Computed values

## CHCHCH adsorbed on Ni(111)
rev-vdW-DF2 results
d_min(C–Ni), adsorbate C to surface Ni: 1.89 Å
maximum C-H bond length within the adsorbate: 1.11 Å
C-C bond length of the adsorbed species: 1.43 Å

## SiH₃CH₂CHCH₂ on δ-Ni₂Si(100), Ni-terminated, in the b < a < c axis setting
rev-vdW-DF2 results
d_min(C–Ni), adsorbate C to surface Ni: 2.06 Å
d_min(Si–Ni), adsorbate Si to surface Ni: 2.27 Å
d_min(H–Ni), adsorbate H to surface Ni: 1.55 Å
max. C-C bond length (adsorbate): 1.51 Å
d_C–Si of the adsorbed species: 1.91 Å
maximum Si-H bond length within the adsorbate: 1.79 Å

## CH₃N(C)CH₃ on Al/Ni-terminated NiAl(110)
rev-vdW-DF2 results
d_min(C–Ni), adsorbate C to surface Ni: 1.91 Å
d_min(C–Al), adsorbate C to surface Al: 2.32 Å
maximum C-N bond length within the adsorbate: 1.46 Å

## pyrrole adsorbed on bare NiSi(010), in the setting Pnma, whose b is the shortest axis, coverage 0.89 per nm², intact
rev-vdW-DF2 results
remark: the thin slab distorts; the surface is metastable, as it has a lower form
d_min(C_ads-Ni_surf): 2.06 Å